tantalum disulfide (TaS2), nanosheet
functional: revPBE
workfunction: 5.8 eV